At the PBEsol on HSE06 geometries level, a vacancy–carbon defect pair (Vac_P–C_P) in zinc-blende indium phosphide (F-43m, cubic) (charge +1, spin 1/2, about Cs symmetry, nucleus: P with 4 In at 2.53 to 2.58 Å, 2.53 Å from the atom with the most spin) (remark: this charge is never the stable one; the isotropic part lacks core polarization; in a test radical the isotropic part was over 25% off the all-electron value) shows an A_iso(³¹P) of 19.7 MHz and a ³¹P anisotropic hyperfine coupling constant b (A∥ = a + 2b) of 12.9 MHz.